{"compound": "Zr4FeNi", "space_group": "I422, #97", "method": "EAM (force field)", "remark": "doubtful: it relaxed to a cell whose proportions differ from the given one's by over 8%", "bulk modulus B0 [GPa]": 125}
{"compound": "Ti2Nb2MoNi", "space_group": "P4mm, #99", "system": "(110) plane strained biaxially by +1.5%", "method": "HSE06 hybrid DFT", "calculated electronic band gap [eV]": 0.00}
{"compound": "ZnAl2SnN4", "space_group": "Cm, #8", "method": "PET-OMat-S (machine-learned potential)", "formation enthalpy [eV atom⁻¹]": -0.69}
{"compound": "bismuth bromide", "space_group": "R-3, #148", "method": "MACE-MPA-0+D3(BJ) (machine-learned potential)", "bulk modulus B0 [GPa]": 11}